Simulation summary

amorphous InGaZnO4 cooled from the melt at 3 K/ps, O atom (bonded to 2 Ga and 2 Zn at 1.87 to 2.07 Å), no defects, quench #4 by HSE06 on r2SCAN geometries (remark: such values missed their lab check; a learned potential made the glass) => ¹⁷O quadrupole coupling C_Q (eQV_zz/h) 2.98 MHz